KCuPO4 [No. 64] (at 300 kelvin) was studied in r2SCAN meta-GGA, where its lattice contribution to the thermal conductivity parallel to a equals 3.5 W/m-K, its b-direction phonon thermal conductivity kph equals 1.9 W/m-K and its lattice part of the thermal conductivity along c equals 1.3 W/m-K.
NdZnAsO [No. 129] (at 300 kelvin) was studied in r2SCAN meta-GGA, where its phonon thermal conductivity (κph) equals 6.1 W/m-K, its isotopically pure lattice thermal conductivity equals 6.2 W/m-K, its lattice thermal conductivity of a polycrystal with 100 nm grains equals 4.3 W/m-K, its thermal diffusivity of the lattice equals 3.0 mm²/s, its constant-volume heat capacity equals 2.03 MJ/(m³ K) and its heat-capacity-weighted phonon–phonon linewidth in per cent of frequency equals 1.9.
fergusonite LuNbO4 (at 600 kelvin) was studied in r2SCAN meta-GGA, where its lattice contribution to the thermal conductivity parallel to a equals 3.0 W/m-K, its b-direction phonon thermal conductivity kph equals 2.4 W/m-K and its lattice part of the thermal conductivity along c equals 2.9 W/m-K.
Ba3MnTi2O9 [No. 186] (at 300 kelvin) was studied in r2SCAN+U, where its lattice contribution to the thermal conductivity parallel to a equals 4.9 W/m-K, its b-direction phonon thermal conductivity kph equals 4.9 W/m-K and its lattice part of the thermal conductivity along c equals 5.1 W/m-K.
Mn3CrO8 [No. 186] (at 300 kelvin) was studied in r2SCAN+U, where its phonon thermal conductivity (κph) equals 22 W/m-K, its isotopically pure lattice thermal conductivity equals 22 W/m-K, its lattice thermal conductivity of a polycrystal with 100 nm grains equals 11 W/m-K, its thermal diffusivity of the lattice equals 7.6 mm²/s, its constant-volume heat capacity equals 2.85 MJ/(m³ K) and its heat-capacity-weighted phonon–phonon linewidth in per cent of frequency equals 0.69.
Within r2SCAN+rVV10, Al4SbAs3 [P-43m] (at 600 K) is found to have a phonon thermal conductivity (κph) of 22 W/m-K, an isotopically pure lattice thermal conductivity of 22 W/m-K, a lattice thermal conductivity of a polycrystal with 100 nm grains of 9.6 W/m-K, a thermal diffusivity of the lattice of 13 mm²/s, a constant-volume heat capacity of 1.66 MJ/(m³ K) and a heat-capacity-weighted phonon–phonon linewidth in per cent of frequency of 0.71.
Within r2SCAN+U, BaCrAsO6 [P312] (at 300 K) is found to have a phonon thermal conductivity (κph) of 4.9 W/m-K, an isotopically pure lattice thermal conductivity of 4.9 W/m-K, a lattice thermal conductivity of a polycrystal with 100 nm grains of 3.7 W/m-K, a thermal diffusivity of the lattice of 2.2 mm²/s, a constant-volume heat capacity of 2.23 MJ/(m³ K) and a heat-capacity-weighted phonon–phonon linewidth in per cent of frequency of 2.4.
Ca2TaWN5 [No. 36] (at 600 kelvin) was studied in r2SCAN meta-GGA, where its lattice contribution to the thermal conductivity parallel to a equals 4.0 W/m-K, its b-direction phonon thermal conductivity kph equals 1.2 W/m-K and its lattice part of the thermal conductivity along c equals 1.4 W/m-K.